DFT results

Calculations on SiH4* → SiH3* + H* on Ru(0001) already carrying 6.9 × 10¹⁴ Cl adatoms/cm² (1.02 nm² cell) with optB88-vdW//rev-vdW-DF2 (remark: the same calculation in rev-vdW-DF2 missed its lab check on clean surfaces' barriers; it may split as it lands) yield a barrier height from the adsorbed reactant to the transition state of 0.23 eV.
Calculations on an O atom (neighbours Ga at 1.89 Å (which has 4 O), Zn at 1.92 Å (3 O), Zn at 2.06 Å (4 O), Zn at 2.29 Å (4 O); 2.72 Å from the defect) at an O vacancy (charge +2; the missing O was bonded to 1 Ga and 3 Zn; nearest metals Zn at 2.0 Å, Zn at 2.4 Å, Zn at 2.6 Å, Ga at 2.6 Å and Zn at 3.0 Å) in amorphous Ga-Zn oxide (Ga:Zn = 1:5) with DFT (r2SCAN) (remark: not checked against measurements; a learned potential made the glass; without the cell's charged background, about 0.2 eV higher per unit of positive charge; with the core hole its sign may differ) yield an initial-state O 1s binding energy relative to the average for oxygen in the defect-free film of 0.52 eV and an O 1s BE shift (initial state only, same atom, defective minus pristine) of 0.64 eV.
With PBEsol on r2SCAN+rVV10 geometries, we obtain for an unsupported (100) nanosheet comprising 6 cationic layers of antipolar Pbca-Hf0.5Zr0.5O2 (indexed on a 10.0 × 5.2 × 5.1 Å cell, Hf and Zr in alternate planes, with 1 H2O taken up on each face per 27 Å² cell) (remark: the same calculation in r2SCAN+rVV10 missed its lab check; the bare film is only metastable) an E_ads per H2O on the clean slab (negative if exothermic) of -1.823 eV.
With r2SCAN+rVV10, we obtain for a shorted capacitor of polar (Pca21) Hf0.5Zr0.5O2 (111) between Ru(0001) electrodes (6 cation planes thick, ordered alloy, hcp Ru strained to fit the film, abrupt single-domain model, polarization counted from cubic fluorite, with Ge in place of all the outermost cations at its top interface, at the bottom electrode) (remark: this method missed its lab check; includes any change in the interface's bonding) an electron barrier with polarization pointing away from the electrode minus that with it pointing toward the electrode of -0.23 eV and an effective interfacial screening length of -0.033 Å.
Calculations on an O atom (neighbours Zn at 1.93 Å (which has 4 O), Zn at 2.05 Å (5 O), Zn at 2.05 Å (6 O), In at 2.12 Å (6 O)) in a-In-Zn-O (cation ratio In:Zn = 1:1) (defect-free, quenched sample 6, 1 eV broadening, energy scale calibrated to ZnO's measured peak) with LAK with a full core hole on r2SCAN geometries (remark: not checked against measurements; a learned potential made the glass) yield an O K-edge absorption cross section at the 1st of 2 peaks of 1.13 Mb and an O K-edge XANES peak height (absolute cross section, 2nd of 2 peaks) of 0.84 Mb.
With RPBE//r2SCAN+rVV10, we obtain for the reaction AsH2* → AsH* + H* (decomposition of an adsorbed fragment; the group's H moves to a surface Ge atom that is three or more bonds from its site, and its As atom bonds to a surface Ge atom that is two bonds from its site) at the two atoms of one dimer (Ge-AsH2 and Ge-H) on otherwise clean germanium (001)-(2×1) surface (2.56 nm² cell) (remark: r2SCAN+rVV10 missed its lab check on barriers; a lower path may exist; other bonds change too; the saddle covers only part of the step) an activation energy of 1.88 eV.
With optB88-vdW//rev-vdW-DF2, we obtain for the reaction AlH(CH3)2Cl* + Cu* → AlH(CH3)Cl* + Cu(CH3)* on Al/Cu-terminated θ-CuAl2(101) (remark: the same calculation in rev-vdW-DF2 missed its lab check; a bond is so stretched that an adsorbate may be little more than its pieces; the saddle is only one stage's, and another may be higher; the barrier may be far too high, as the path may not begin at the reactant's lowest pose; DFT didn't follow the whole path) a barrier height from the separately adsorbed reactants of 0.86 eV.
With DFT (r2SCAN), we obtain for an O atom (bonded to 1 In and 2 Ga; 3.99 Å from the defect) at an O vacancy (charge +2; the missing O was bonded to 1 In, 2 Ga and 1 Zn; nearest metals In at 1.9 Å, Ga at 2.2 Å, Zn at 2.2 Å, Ga at 2.3 Å and Zn at 2.9 Å) in amorphous multicomponent oxide with In, Ga and Zn cations in a mole ratio of 2:1:1 (remark: not checked against measurements; a learned potential made the glass; without the cell's charged background, about 0.2 eV higher per unit of positive charge; with the core hole its sign may differ) an initial-state O 1s binding energy relative to the average for oxygen in the defect-free film of 0.36 eV and an O 1s BE shift (initial state only, same atom, defective minus pristine) of 0.61 eV.
With PBEsol on r2SCAN+rVV10 geometries, we obtain for a free-standing (001) film of 6 cation layers cut from antipolar orthorhombic (Pbca) ZrO2 (indexed on a 10.1 × 5.3 × 5.1 Å cell, bare) (remark: not checked against measurements; it may have no barrier to the lower form; only metastable) a specific surface energy (mean of both faces) of 1.68 J/m^2, a total energy relative to the bulk m-phase (P21/c) of 504.6 meV per cation and a magnitude of the vacuum-level step across the film of 0.00 eV.
With ωB97M-V/SMD//B3LYP-D4 with no outer waters, we obtain for aqueous [Sn(C6H5O7)(OH)3]²⁻ (octahedral, singlet, ligand bound by 1 alcohol O and 2 carboxyl O, protonated at carboxyl O; ligand, in any protonation state: citrate) an IAO charge on Sn of 1.93 e, a net IAO charge of the citrate ligand of -2.15 e, an average intrinsic atomic orbital (IAO) charge per OH ligand of -0.59 e and a net atomic charge of the most positive H from IAO population analysis of 0.386 e.
Calculations on an O atom (bonded to 3 Ga; 2.20 Å from the defect) at an O vacancy (charge 0; the missing O was bonded to 1 In and 2 Ga; nearest metals Ga at 1.5 Å, In at 1.8 Å, Ga at 2.3 Å, Ga at 3.2 Å and Ga at 3.4 Å) in amorphous In-Ga oxide (In:Ga = 1:5) with LAK on r2SCAN geometries (remark: such values missed their lab check; a learned potential made the glass) yield a ¹⁷O quadrupolar coupling constant C_Q of 4.73 MHz.
Calculations on the reaction Al(acnac)2* + F* + Hacnac(g) → Al(acnac)3* + HF(g) (acnac = 4-iminopent-2-en-2-olate) at a top Al atom (originally bonded to 5 F) on α-AlF3(01-12) at the pentacoordinated surface site (1.92 nm² cell) with rev-vdW-DF2//r2SCAN+rVV10 (remark: not checked against measurements; a state may be metastable) yield a ligand uptake energy (negative = exothermic) of 1.24 eV.
Calculations on a (100) slab in vacuum with 2 cation layers cleaved from bulk α-PbO2-type SnO2 (space group Pbcn) (indexed on a 4.7 × 5.7 × 5.2 Å cell, bare) with r2SCAN+rVV10 (remark: the same calculation in HSE06 missed its lab check; the k-mesh can miss a band edge) yield an IP (bulk VBM, average of both sides) of 8.77 eV.
With RPBE//r2SCAN+rVV10, we obtain for the etch step (*O)3Si(OH) + HF(g) + HF(g) → (*O)2SiF(OH) + *OH + HF(g) (HF breaking the Si-O back bond, with a second HF as the proton's relay) on amorphous SiO2 with an OH coverage of 4.1 nm⁻² (at a site where one Si atom starts bonded to O at 1.60, O at 1.63, O at 1.64, O at 1.64 Å, 1.45 nm² cell) (remark: r2SCAN+rVV10 missed its lab check on barriers; one patch of a glass that a learned potential made; one site of one small amorphous model; the surface is metastable, as it has a lower form) an Ea from the adsorbed state of 1.34 eV.
With LAK, we obtain for a Ti vacancy in a stack of amorphous HfO2 between TiN(001) electrodes (4.2 Å inside the electrode from interface 1, at a site bonded to 6 N, 8.6×10¹³ per cm²) (remark: one site in one model; not checked against measurements) a defect formation energy with EF at the electrode Fermi level, relative to bulk hcp Ti of 2.69 eV.
With HISS, we obtain for a Si vacancy near the interface of nitrided SiO2 on Si(110) (2.7 Å into the Si from interface 1, at a site bonded to 4 Si, Fermi level at the VBM of Si, against Si) (remark: one site in one model; the defect moves or rebonds away from this site; includes a wider rearrangement of the stack; its rebonding leaves an atom further out short of a bond; not checked against measurements) a formation energy of the defect with charge q = 0 of 3.34 eV.
Calculations on an O atom (bonded to 1 In and 2 Ga; 3.40 Å from the defect) at an O vacancy (charge 0; the missing O was bonded to 1 In, 2 Ga and 1 Zn; nearest metals In at 1.6 Å, Ga at 2.0 Å, Zn at 2.1 Å, Ga at 2.2 Å and Zn at 3.6 Å) in amorphous multicomponent oxide with In, Ga and Zn cations in a mole ratio of 1:3:2 with LAK on r2SCAN geometries (remark: such values missed their lab check; a learned potential made the glass) yield a ¹⁷O quadrupolar coupling constant C_Q of 4.49 MHz.
Calculations on the band of the bend of OH bonded to Ga and In (mixed with the W-F stretch of F bonded to W; the 4th highest in wavenumber of 4 such; one mode per cell) at the reacting site after the step O-H* + O-WF5* → (O)2WF4* + HF (earlier: WF6 binds at O-H and loses F as HF) on amorphous InGaZnO4 with 6.9 OH/nm² (1.2 nm² cell) with DFT (PBEsol) (remark: not checked against measurements; one small patch, and a learned potential made the glass; the product may have lower forms) yield an IR intensity per cell with the field normal to the surface of 5.1 km/mol.
With DFT (PBEsol), we obtain for substitutional Cu on Ta sites at the (11-22) twin boundary of WC-type TaN (one solute atom per 0.84 nm²) (remark: not checked against measurements) a Rice-Wang change in work of separation per solute atom, solute at its most stable site on either fracture surface (negative if embrittling) of -0.92 eV.
With DFT (r2SCAN), we obtain for α-Ga2O3 (R-3c) with Ge/(Ge+Ga) = 3.12% (1.3×10²¹ cm⁻³) (periodic array of neutral dopants, at the undoped r2SCAN lattice, no spin-orbit coupling) (remark: the same calculation in HSE06 missed its lab check) a c-axis optical effective mass of the undoped host at the same electron density in the rigid-band approximation of 0.454 m_0 and a rigid-band optical mass m*_opt perpendicular to c of the undoped crystal at matched electron density of 0.431 m_0.
Calculations on wurtzite Ga0.67Sc0.33N(0001) sandwiched between short-circuited B-terminated TiB2(0001) electrodes (8 cation planes thick, ordered alloy with zigzag chains of the rarer cation, AlB2-type TiB2 strained to fit the film, single domain, at the interface that the polarization points toward) with r2SCAN+rVV10 (remark: not checked against measurements; the electrode is strained by up to 5.3%; an electrode reconstructed; an interface reacted) yield a number of contacts per unit area between film Sc and electrode Ti atoms of 3.5 per nm², a minimum distance between Sc in the film and Ti in the electrode of 3.71 Å and a mean contact distance d(Sc_film–Ti_electrode) of 3.71 Å.
Calculations on an O atom (bonded to 3 In and 1 Ga; 2.95 Å from the defect) at an O vacancy holding one H (charge +1; as H on metal; the missing O was bonded to 1 In and 2 Ga; nearest metals Ga at 1.9 Å, Ga at 2.5 Å, In at 2.6 Å, In at 2.9 Å and Ga at 3.6 Å) in amorphous In-Ga oxide (In:Ga = 2:1) with DFT (r2SCAN) (remark: not checked against measurements; a learned potential made the glass; without the cell's charged background, about 0.2 eV higher per unit of positive charge; with the core hole its sign may differ) yield an initial-state O 1s binding energy relative to the average for oxygen in the defect-free film of 0.54 eV and an O 1s BE shift (initial state only, same atom, defective minus pristine) of -0.06 eV.
Calculations on the band of the symmetric Mo-Si stretch of SiH bonded to four Mo (one mode per cell) at the reacting site after the step SiH3* → SiH2* + H* (earlier: SiH4 dissociates at its bond to H) on adsorbate-free Mo(110) (1.1 nm² cell) with DFT (PBEsol) (remark: such values missed their lab check in r2SCAN+rVV10; the product may have lower forms) yield a harmonic vibrational wavenumber ν̃ of 377 cm-1.
With r2SCAN ΔSCF on r2SCAN+rVV10 geometries, we obtain for a C atom (in C3H7O; bonded to H, O and 2 C) of the adsorbed product of the step Ti(OiPr)4 → Ti(OiPr)3* + OiPr* on bare, unpassivated (100) TiN (coverage 0.86 per nm²) (remark: not checked against measurements; not fully relaxed in its magnetic state; the product may have lower forms) an initial-state part of the C 1s shift (relative to C bonded to H, O and 2 C in gaseous Ti(OiPr)4, after adding the adsorbate-free surface's work function) of 0.26 eV.